DFT results

formula; space group; system; method; result
Mn2Fe3Ge(10-10); P6_3/mmc; -; DFT-r2SCAN; work function 4.3 eV
Sr5V6O18; Cmmm; double counting: following, bands: pbesol, kelvin: 600; PBEsol+DMFT at 600 K; magnetic ions' share of the states at the poorer edge of the gap by DMFT, taken as 0 if there is no gap or a wide band sets it 0.00 %
Be3P2 (beryllium phosphide); P6_3/mmc; -; DFT-HSE06; calculated least direct gap 2.72 eV
ZnZrN2; P6_3mc; -; DFT-HSE06; "calculated least direct gap 3.71 eV; calculated band gap with spin-orbit coupling 2.97 eV"
Co2NiCu3As3; Amm2; -; r2SCAN+rVV10; volume 13 Å³/atom
TlGaSe2; I-4m2; -; r2SCAN+rVV10; formation energy -0.6 eV/atom
V3PdSb3; P2_1/c; -; r2SCAN+rVV10; volume 19 Å³/atom
Cr2ZrGeTe6; Fdd2; -; r2SCAN+rVV10; net magnetic moment 0.6 μB/atom
W2Fe6C(1 1 0); Pmmm; -; DFT-r2SCAN; surface energy 2.8 J/m2
Gd2TaO5; C2/m; -; DFT-r2SCAN; net magnetic moment 0.0 μB/atom
Y3MnO6; R-3; -; r2SCAN+U; volume 14 Å³/atom
Fe3H; I-4m2; -; DFT-r2SCAN; volume 9 Å³/atom